DFT results

formula  symmetry  case  method  remark  result
Cr2S3Se  P3m1  neutral Se vacancy, 24-atom cell  r2SCAN+rVV10  doubtful: the cells may be in different spin or electronic states, so their differences needn't come from the stated change  net spin moment of the cell 8 μB
monoclinic SrCF(010)  C2/m  t_film = 6.1 Å  HSE06  -  surface energy 0.66 J/m²
BNbO4  F-43m  -  vdW-DF2  -  mean electron effective mass 0.65 electron masses
hexagonal InZr4SiC2  P-6m2  -  r2SCAN+D3(BJ)  -  volume 17.1 Å³ per atom
CoGa2  Cmcm  (001) surface, 6.9 Å film  HSE06  -  work function 4.37 eV
rhombohedral Ga4RhRu2Sc  R-3m  -  r²SCAN  -  lattice constant a 4.296 Å; lattice constant c 21.76 Å
tetragonal ZnCo2Si(110)  P4/mmm  t_film = 3.8 Å  PBEsol  -  density of states within about 0.2 eV of the Fermi level 1.333 states/eV per atom
tetragonal Ni2RhSc3(110)  P4/mmm  t_film = 8.9 Å  r2SCAN+rVV10  -  density of states within about 0.2 eV of the Fermi level 0.563 states/eV per atom
monoclinic Ni4MoTiSi9  Cm  Ni_i^{×}, supercell of 45 atoms  LDA  -  density of states within about 0.4 eV of the Fermi level 0.387 states/eV per atom
orthorhombic Na3Sr2CaSb2Bi  Amm2  V_Bi^{×}, 36-atom cell, μi = μi(pure element)  r²SCAN  -  formation energy 3.36 eV
CoAg3Al3  R3m  neutral Ag vacancy (site 1 of 3), 28-atom cell  LDA  -  density of states within about 0.4 eV of the Fermi level 0.556 states/eV per atom; spin polarisation near the Fermi level -22.33 %
Y6CuSe3S2  C2/m  (010) surface, 5.9 Å film  r²SCAN  -  surface energy 1.05 J/m²
trigonal WHfN(11-20)  P3m1  t_film = 4.7 Å  HSE12s+SOC  -  density of states within about 0.2 eV of the Fermi level 0.332 states/eV per atom
TlAsTe2  R3m  -  r²SCAN  -  formation energy -0.12 eV per atom
B2 CuPd  Pm-3m  Cd_Cu, 1/16 substitution  r²SCAN  -  substitution energy -0.66 eV
ThCr2Si2-type Rh2BaAs2(101)  -  t_film = 3.8 Å  WC  -  calculated band gap 0.00 eV